DFT results

formula & space group & case & functional & E$_{surf}$ [J m-2] \\
\hline
LaRhSi & P213 & (110) surface & DFT-r2SCAN & 1.35 \\
Mg$_2$TiTa$_3$O$_{12}$(110) surface & Cmm2 & - & DFT-r2SCAN & 0.76 \\
TiMo$_2$(103) surface & I4/mmm & - & DFT-PBE & 2.46 \\
Pt$_2$CuGa(001) surface & P4/mmm & - & DFT-r2SCAN & 1.49 \\
ScRe(001) surface & P4/nmm & - & DFT-PBE & 0.96 \\
Ra$_3$Ir$_4$Sn$_4$(110) surface & I$\bar{4}$3m & - & r²SCAN+rVV10 & 0.94 \\
AlGeTaN$_4$(001) surface & P2$_1$/m & - & r²SCAN+rVV10 & 0.52 \\
PrRhGe3 & I4mm & (100) surface & DFT-r2SCAN & 1.01 \\
NaHf4P5 & C2/m & (31-2) surface & DFT-r2SCAN & 0.75 \\
RhB(10$\bar{1}$1) surface & P6$_3$/mmc & - & DFT-PBE & 1.86 \\
LaNi$_2$Si$_2$(001) surface & I4/mmm & treated as non-magnetic & r²SCAN+rVV10 & 1.69 \\
Cs$_2$Zn$_5$O$_6$(001) surface & F222 & - & r²SCAN+rVV10 & 0.32 \\
NbS$_2$(0001) surface & P6$_3$/mmc & - & DFT-PBE & 0.01 \\
ThIrSi3 & I4mm & (100) surface & DFT-r2SCAN & 1.38 \\
Be$_4$P$_6$N$_{12}$S(10$\bar{1}$) surface & P1 & - & DFT-r2SCAN & 1.44 \\
ThNi$_2$(001) surface & P4/nmm & treated as non-magnetic & DFT-PBE & 0.80 \\
rock-salt LaN(210) surface & Fm$\bar{3}$m & - & DFT-PBE & 0.72 \\
CsNaPd$_4$Si$_4$(100) surface & Amm2 & - & DFT-r2SCAN & 0.30 \\
rutile SnO$_2$(110) surface & P4$_2$/mnm & - & DFT-r2SCAN & 1.35 \\
WCoP(112) surface & Pnma & treated as non-magnetic & DFT-r2SCAN & 1.96 \\
Ca$_2$NdMg$_4$Ge$_4$(011) surface & Immm & - & DFT-r2SCAN & 0.66 \\
SrRu$_2$Si$_2$(001) surface & I4/mmm & - & DFT-PBE & 1.01 \\
La3PbC & Pm-3m & (100) surface & r²SCAN+rVV10 & 0.89 \\
SrNi$_2$Ge$_2$(105) surface & I4/mmm & treated as non-magnetic & r²SCAN+rVV10 & 1.24 \\